formula; symmetry; case; theory; remark; result
Li6NCl3; P-3m1; neutral Cl-on-N antisite, 40-atom cell, from the pure elements; hybrid DFT (HSE06); doubtful: it includes the strain energy of another functional's geometry; defect formation energy 2.4 eV
(0 1 0)-oriented orthorhombic Hg2Zn3S2Te3 surface; Imm2; thickness t = 4.2 Å; DFT (r2SCAN); -; EA 3.5 eV